DFT results

| Formula | Space group | Theory | Remark | net magnetization [μ_B/atom] |
|---|---|---|---|---|
| Ti-V-W-Hg compound TiV₄W₈Hg₂ | P2₁/m | r2SCAN | the magnetic order is undecided | 0.00 |
| SrSc₂W₄Sb (strontium scandium tungsten antimonide) | Cmcm | r2SCAN | - | 0.00 |
| Er-Os compound ErOs | Pm3̄m | r2SCAN | 4f moments left out | 0.00 |
| CdHg₈PbTl₂K₄S₁₆ | F222 | r2SCAN | - | 0.00 |
| Ba₃BeO₄ (barium beryllium oxide) | R3̄c | r²SCAN+rVV10 | - | 0.00 |
| TaS₂Br₂ | Fddd | r2SCAN | - | 0.00 |
| Li₂Si₂O₅ | Pbcn | r2SCAN | - | 0.00 |
| GeSe | R3m | HSE06+D3 | - | 0.00 |
| La₁₁BaSb₄Te₈ | P4/mmm | r²SCAN+rVV10 | - | 0.00 |
| Rb₇Ti₈O₂₀ (rubidium titanium oxide) | P2₁/m | r2SCAN | the magnetic order is undecided | 0.03 |
| Cu₂Mn₃O₈ (copper manganese oxide) | C2/m | r²SCAN+U | the magnetic order is undecided | 0.00 |
| Ca₄HfN₄ (calcium hafnium nitride) | I4̄2m | r²SCANh | - | 0.00 |
| Li₂Ni₅O₆ (lithium nickel oxide) | P3̄m1 | r²SCAN+U+rVV10 | the magnetic order is undecided | 0.00 |
| PbThI6 | P-31c | r2SCAN | - | 0.00 |
| Pb8Bi9Te9 | Imm2 | r²SCAN+rVV10 | - | 0.00 |
| chalcopyrite ZnGeAs₂ | - | HSE06 | - | 0.00 |
| Mg₇Ru₂O₉ (magnesium ruthenium oxide) | P3̄1m | r2SCAN | - | 0.00 |
| Cs₂B₃C₁₅ | P6₃/mmc | r2SCAN | - | 0.00 |
| Ti3In2C2 | P-3m1 | r2SCAN | - | 0.00 |
| YbHf₂N₂ (ytterbium hafnium nitride) | R3̄m | r2SCAN | - | 0.00 |
| Al₅BeMgAg₅Te₁₂ | C2 | HSEsol | - | 0.00 |
| K-Pt-Ga compound KPtGa₆ | P4/nbm | r2SCAN | - | 0.00 |
| perovskite UKO₃ | - | r2SCAN | - | 0.00 |
| Cs₃RbPtTe (cesium rubidium platinum telluride) | Pmc2₁ | r²SCAN+rVV10 | - | 0.00 |
| InCrS₂ (indium chromium sulfide) | P2/c | r2SCAN | - | 0.00 |
| Rh5Ru2O12 | P-1 | r2SCAN | - | 0.00 |
| MoTeSe | Pnnm | r²SCAN+rVV10 | - | 0.00 |
| TlAlS₂ (thallium aluminum sulfide) | I4/mcm | r2SCAN | - | 0.00 |
| NaLiAl₂Te₄ (sodium lithium aluminum telluride) | I4̄ | r2SCAN | - | 0.00 |
| Hg₅Ir₃Te₆ (mercury iridium telluride) | Cmcm | r2SCAN | - | 0.00 |
| YRu2As2 | I4/mmm | r2SCAN | - | 0.00 |
| Al₃NiSi₂O₁₀ | Pca2₁ | r2SCAN | the magnetic order is undecided | 0.06 |